DFT results

Q: What does mBEEF give for cubic CaLaAuGa (#216)?
A: The theoretical band gap is 0.00 eV.

Q: What does PBEsol+SOC give for cubic Hf$_2$NiAg (#225)?
A: The density of states within about 0.2 eV of the Fermi level is 1.143 states/eV per atom.

Task: estimate the r²SCAN result for RbAu3Si (R3m) (+0.5% biaxial strain in the (11-20) plane).
Answer: energy relative to the unstrained cell 0.345 meV/atom and mean in-plane stress, positive in tension 0.469 GPa

Q: What does rev-vdW-DF2 give for Ba2BiBr (C2/m)?
A: The theoretical band gap is 0.79 eV.

Task: estimate the r²SCAN result for trigonal TaNb$_2$Ti$_2$N$_5$ (#156) (on the lattice of TaNb2V2N5).
Answer: resistivity from phonons at 300 K (in the basal plane) 35.69 μΩ cm, resistivity from phonons at 300 K (along c) 186.7 μΩ cm, electron-phonon coupling constant λ 0.496 and electrons' mean free path at 300 K 5.026 nm

Task: estimate the rev-vdW-DF2 result for TaCu (Pnma) (on the lattice of TaIr).
Answer: theoretical band gap 0.00 eV

Q: What does vdW-DF-cx give for tetragonal ZrRuAu$_2$ (#123)?
A: The density of states within about 0.2 eV of the Fermi level is 0.178 states/eV per atom and the mean Fermi velocity is 4.062 10⁵ m/s.

Q: What does LDA give for trigonal Hf$_2$SnS$_6$ (#164) (at 0.5 GPa)?
A: The volume is 20.8 Å³/atom.

Task: estimate the PBEsol result for PbTe (P63/mmc).
Answer: lowest optical phonon at the zone centre (negative if imaginary) 33.72 cm⁻¹

Q: What does MACE-MPA-0 (machine-learned potential) give for triclinic LaY$_5$Sc$_2$O$_{12}$ (#1)?
A: The volume is 14.8 Å³/atom.

Task: estimate the PBEsol result for monoclinic AlNbO$_4$ (#13).
Answer: volume 10.0 Å³/atom

Q: What does mTASK give for orthorhombic Cu$_2$ZnSiSe$_2$Te$_2$ (#42)?
A: The mean electron effective mass is 0.26 m_e.